Computed values

Q: What does HISS give for an O vacancy near the interface of Hf<sub>0.5</sub>Zr<sub>0.5</sub>O<sub>2</sub>/SiO<sub>2</sub> on the (001) surface of Si (1.8 Å into the amorphous Hf0.5Zr0.5O2 from interface 3, the second interface of SiO2 with Hf0.5Zr0.5O2, at a site bonded to 1 Hf + 1 Si) (remark: one site in one model; a metastable level in HSE06; not converged with the cell's size; a lower structure may be missing; the same calculation in HSE06 missed its lab check)?
A: The +2/+1 trap level above the silicon valence band edge is 0.82 eV.